{"compound": "Nb4SrBaO12", "space_group": "P2/m, No. 10", "method": "PBEsol", "remark": "doubtful: the cell and its end members may not have kept one structure", "formation energy referenced to the Pbam phases of BaNb2O6 and SrNb2O6 [meV/atom]": 3.588}